First-principles data

According to r2SCAN+D3(BJ), Sb₈Se₃ in C2/m, monoclinic has a unit cell dimension a of 7.272 Å, a b-axis length of 4.199 Å and a c-axis lattice parameter of 21.17 Å.

At the HSE06 hybrid DFT level, AgGaS2O8 in C2/m shows a theoretical bandgap of 5.01 eV.

According to DFT (PBEsol), C₇Nb₃Ta₄ in R3̄m, rhombohedral has a density of states within about 0.4 eV of the Fermi energy of 0.335 states/eV per atom.

At the PBEsol+DMFT level, CrTiZrN3 in I4mm shows a maximum PM-phase persistent d-shell moment of 2.612 μ_B and an instantaneous d-shell moment (maximum over sites) of 2.987 μ_B.

According to DFT (PBEsol), C₂Hf₈N₃ in C2/m, monoclinic has a lowest optical phonon frequency at Γ (imaginary shown as negative) of 85.71 cm-1.

According to DFT (PBEsol), the point defect Te_S in a sheet of S₂Ti (1 in every 24 substituted) (remark: doubtful) has a workfunction of 5.64 eV.

At the PET-OMat-S (machine-learned potential) level, Cd substituting for Al (10-fold site) in PdAl2 in Pnma (1 in 16) shows a substitution energy E_sub of 0.63 eV.

According to PET-MAD-S 1.6 (machine-learned potential), Ag₄As₂Ba in P4₂/mnm, tetragonal has an E_f of -0.41 eV per atom.

At the rMS-RPBEl level, an isolated sheet of BrI₂La in Cmcm, orthorhombic (2L) shows an electron affinity χ of 3.47 eV.

According to GAM, the point defect Cl_S in SSc₂ in P6₃mc, hexagonal (1 in every 8 substituted) (remark: doubtful: it includes the strain energy of another functional's geometry) has a substitution energy E_sub of 0.80 eV.

According to r2SCAN meta-GGA, the point defect P_S (6-fold site) in Ca₃S₈Sc₃Zn in R3̄m, rhombohedral (1 in every 16 substituted) has a density of states within about 0.4 eV of the Fermi energy of 0.167 states/eV per atom.

At the MS2 level, the point defect Si_N (site 2 of 2) in wurtzite-derived GeMgN₂ (1 in every 16 substituted) shows a total magnetization of the cell of 1 μ_B and a maximum spin magnetic moment on a single atom of 0.227 μ_B.

According to r2SCAN+SOC, a neutral Ga vacancy in Ir2Ga in P2/m (24-atom cell) has a density of states within about 0.4 eV of the Fermi energy of 0.690 states/eV per atom.

According to PBEsol+DMFT, a BaFe₂Si₂(101) slab in I4/mmm, tetragonal (slab thickness = 3.8 Å) has a maximum PM-phase persistent d-shell moment of 1.630 μ_B, an instantaneous d-shell moment (maximum over sites) of 2.192 μ_B and a QP mass enhancement of 3.700.

At the HSE06 hybrid DFT level, the point defect Pd_Cu (next to 4 Ag and 8 Al) in AgAl₁₂Cu₃ in Fmmm, orthorhombic (1 in every 6 substituted) shows a substitution energy E_sub of -1.59 eV.

According to DFT-LDA, the neutral point defect Cdᵢ in CdHg₂S₆Zn₃ in P3m1, trigonal (pure-element reservoirs, 48-atom supercell) (remark: doubtful: it includes the strain energy of another functional's geometry) has a defect formation energy of 0.65 eV.

According to r2SCAN meta-GGA, a neutral Ag-on-Ni antisite (site 3 of 3) in PtNi6AgAl8 in Cmmm (32-atom cell, from the pure elements) has a defect formation energy of 1.69 eV.

At the r2SCAN meta-GGA level, the (110) surface of Co5Pd in P4/mmm (7.2 Å film) (remark: doubtful: it includes the strain energy of another functional's geometry) shows a surface formation energy of 2.14 J/m^2.

At the r2SCAN meta-GGA level, Ti3Nb2Ru5 in P2/m shows a smallest interatomic separation of 2.641 Å.

According to HSE06 hybrid DFT, an AlGeO₃(101̄0) slab in P3̄1m, trigonal (slab thickness = 16.8 Å) has an electron affinity χ of 2.77 eV.

At the r2SCAN meta-GGA level, the point defect As_Se in kesterite Ag₂GeSe₄Zn (1 in every 16 substituted) shows a theoretical energy gap between occupied and unoccupied states of 0.169 eV.

According to DFT (PBEsol), a Co₅Mn₆Pt(001) slab in Immm, orthorhombic (slab thickness = 6.1 Å) has a magnetization M of 2.03 μB per atom.

At the r2SCAN meta-GGA level, a Ga₆La₂Ni(110) slab in Fm3̄m, cubic (slab thickness = 12.5 Å) shows a surface formation energy of 1.07 J/m^2.

At the HSE06 hybrid DFT level, ordered SrHf₀.₇₅Zr₀.₂₅O₃ in P1̄, triclinic shows a unit cell dimension a of 5.767 Å, a b-axis length of 5.807 Å and a c-axis lattice parameter of 8.171 Å.